First-principles data

Ba₃In₃Ga (#12) by r²SCAN => Ba 5p electron count per atom (filled states) 6.0, mean energy of the filled barium 5p states measured from the Fermi level -14.12 eV, In 5s electron count per atom (filled states) 1.4, mean energy of the filled indium 5s states measured from the Fermi level -5.03 eV, In 5p electron count per atom (filled states) 2.6, mean energy of the filled indium 5p states measured from the Fermi level -1.49 eV